Computed values

HSE06 run on ZrInSb₂ (Amm2, #38), neutral hydrogen interstitial, 24-atom cell finished: mean density of states in a window of roughly ±0.4 eV centred on EF = 0.273 states/eV per atom
rVV10 run on Pt₂SSe₂Te (P2₁, #4), atomically thin sheet, 4 layers (remark: doubtful) finished: VBM depth below vacuum = 5.77 eV
PBEsol+D3(BJ) run on CuClI (C2/m), sheet, 1 layer finished: mean density of states in a window of roughly ±0.2 eV centred on EF = 0.770 states/eV per atom
PBEsol run on Li2AgAsSeS3 (Cm) finished: average volume per atom = 21.0 Å³/atom
optPBE-vdW run on (112̄0)-oriented TaVN surface (P3m1, #156), 7.5 Å film finished: theoretical electronic band gap = 0.00 eV
BLYP run on Ca₃Pt₇Al₂ (C2/m, #12), neutral vacant calcium site (20-fold site), 36-atom cell, from the pure elements (remark: doubtful: it includes the strain energy of another functional's geometry) finished: ΔEf = 1.74 eV
PET-MAD-S 1.6 (machine-learned potential) run on (110)-oriented TaW₂Mo₄ surface (I4mm, #107), 8.9 Å film finished: E_surf = 3.11 J/m2
MS1 run on SrAgVO₄ (P2₁/m, #11) finished: theoretical widest gap in the density of states around EF = 2.656 eV, theoretical energy of the lowest unoccupied state relative to the highest occupied state = 2.656 eV
mTASK run on BeCd₄Se₄S (I4̄, #82) finished: hole effective mass (harmonic mean over directions) = 0.391 m0
LDA run on Pt₃Au (P4/mmm, #123) finished: mean density of states in a window of roughly ±0.4 eV centred on EF = 1.254 states/eV per atom
HSE06+D3 run on In₂Po₅ (C2/m, #12), atomically thin sheet, 2 layers finished: energy of cleavage = 0.26 J/m2
r²SCAN run on CsRb₃Sn₄Bi₄ (Cm, #8) finished: mixing enthalpy with respect to P63mc CsSnBi and P63mc RbSnBi = 1.054 meV/atom
r²SCAN run on hexagonal ZrO (P-62m), Ir substituting for Zr (6-fold site), 1 in 27 finished: unit-cell edge length a = 5.305 Å, unit-cell edge length c = 3.197 Å, average distance from the dopant site to its 6 nearest neighbors = 2.517 Å, ΔV_atom/V_atom = 0.903 %
PBEsol run on Y₂MnS₄ (Fd3̄m, #227) finished: formation energy from the elements = -1.66 eV/atom
rMS-RPBEl run on AgGaTe2 (R3m), (11-20) surface, 6.7 Å film finished: theoretical direct band gap = 0.551 eV [experiment: bulk AgGaTe2 (chalcopyrite, I-42d): band gap = 1.32 eV (300 K)]
HSE06 run on (110)-oriented MgNb₂Rh₃ surface (P4/mmm, #123), 4.1 Å film finished: WF = 4.12 eV
r²SCAN run on Nb₂Pt₂Se₃STe₄, atomically thin sheet (remark: doubtful: the cells may differ in a second way, such as a distortion that only some of them made, so their differences needn't come from the stated change) finished: mean density of states in a window of roughly ±0.4 eV centred on EF = 0.425 states/eV per atom
r2SCAN+D3(BJ)+SOC run on (101̄0)-oriented Rh₂Au₃Zn₄ surface (P3̄m1, #164), 3.7 Å film finished: theoretical electronic band gap = 0.00 eV
r²SCAN run on YBiV₂O₈ (I4̄m2, #119) finished: ΘD (elastic) = 406.5 K
r2SCAN+rVV10 run on MnVSe3 (Pm), neutral Mn vacancy, 30-atom cell (remark: doubtful: the cells may be in different spin or electronic states, so their differences needn't come from the stated change) finished: mean density of states in a window of roughly ±0.4 eV centred on EF = 0.471 states/eV per atom, spin polarization near the Fermi level = 19.10 %, total spin moment ms of the cell = 5.741 Bohr magnetons
HISS run on (001)-oriented InP surface (P4₂/mnm, #136), 10.4 Å film finished: VBM depth below vacuum = 5.74 eV [experiment: InP (F-43m): ionisation energy = 5.7 eV (photoemission threshold)]
r2SCAN+D3(BJ) run on Zr₂IrPt₃Si₄ (P4̄m2, #115), neutral antisite iridium on the zirconium sublattice, 40-atom cell, from the pure elements finished: ΔEf = 4.47 eV
r2SCAN+D3(BJ)-ATM run on MgMoN₂ (P6₃/mmc, #194), vanadium replacing magnesium, 1 in 8 finished: total spin moment ms of the cell = 3 Bohr magnetons, max. atomic spin moment ms = 2.180 Bohr magnetons
SevenNet-l3i5 (machine-learned potential) run on AlB₂ (P6/mmm, #191), fluorine replacing boron, 1 in 36 finished: substitutional energy = -0.28 eV
MS2 run on SrPdMnGe2 (I-4m2), neutral Mn-on-Pd antisite, 25-atom cell, from the pure elements (remark: doubtful: it includes the strain energy of another functional's geometry) finished: ΔEf = 1.25 eV
r²SCAN run on (112̄0)-oriented In₅NP₄ surface (R3m, #160), 4.0 Å film finished: mean nearest-neighbour distance = 2.362 Å, film thickness (nucleus to nucleus) = 2.727 Å, minimum distance between any two atoms = 2.063 Å
rSCAN run on Ca₃SeC₃ (P6̄m2, #187) finished: onset of the high-absorption region (α ≥ 10/μm) = 2.281 eV, power reflection coefficient at 589 nm = 24.73 %, real refractive index (589 nm) = 2.978, extinction coefficient κ (λ = 589 nm) = 0.028, real refractive index (193 nm) = 2.065, extinction coefficient κ (λ = 193 nm) = 1.498
r²SCAN run on Ca₂Ir₂GeSi (P4mm, #99), neutral vacant silicon site, 24-atom cell finished: mean density of states in a window of roughly ±0.4 eV centred on EF = 0.468 states/eV per atom
HSE06 run on Ba₂WO₅ (Pnma, #62), vanadium replacing tungsten, 1 in 4 (remark: doubtful: it includes the strain energy of another functional's geometry) finished: substitutional energy = 1.85 eV
WC run on KTlCl₂ (Fm3̄m, #225) finished: conduction-band effective mass = 0.49 m0
PBEsol run on YAl2InN4 (P2/m) finished: theoretical electronic band gap = 1.39 eV
PBEsol run on cinnabar CdTe (P3121), Sc substituting for Cd, 1 in 12 finished: unit-cell edge length a = 4.514 Å, unit-cell edge length c = 10.40 Å, average distance from the dopant site to its 4 nearest neighbors = 2.828 Å, ΔV_atom/V_atom = 0.591 %